Within r²SCAN, a regular O atom near the interface of amorphous Al2O3 on amorphous InGaZn4O7 (0.4 Å into the amorphous Al2O3 from interface 2, total charge +1, reaction: O-H → H on another O, sought towards the channel's middle) (remark: one path at one site in one model; only H's modes are counted; not checked against measurements) is found to have a zero-point correction to the forward barrier (with hydrogen) of -0.149 eV, a zero-point correction to the forward barrier (with deuterium) of -0.105 eV, a zero-point correction to the reverse barrier (with hydrogen) of -0.143 eV, a zero-point correction to the reverse barrier (with deuterium) of -0.101 eV, a zero-point correction to the reaction energy (with hydrogen) of -0.005 eV and a zero-point correction to the reaction energy (with deuterium) of -0.004 eV.